First-principles data

Task: estimate the B3LYP-D4/C-PCM result for the aqueous-phase reaction of H2O with GeH2(GeH3)-GeH3 (Ge cluster model) that breaks the Ge-Ge bond (in neat water with 2 additional explicit waters, direct route without adduct formation) (remark: this method missed its lab check; ωB97M-V's barriers for Ge and SiGe are far above those from measured etch rates).
Answer: rise in G at 25 °C evaluated between the same two points as the ωB97M-V barrier 180.5 kJ/mol

Task: estimate the B3LYP-D4/C-PCM result for neutral aqueous hydrolysis of Ti(OH)3–OTi(OH)3 (a cluster mimicking TiO2) at the Ti–O bond (3 extra explicit H2O, pure water, hydrolysis reaction) (remark: this method missed its lab check; the metal has fewer neighbors than in many solids, so may react far more easily than its film; the metal may hold too few waters; ωB97M-V's barriers on metals are below measured ones; forms with a further bridge, which can be much lower, were left out).
Answer: rise in G at 25 °C evaluated between the same two points as the ωB97M-V barrier 33.8 kJ/mol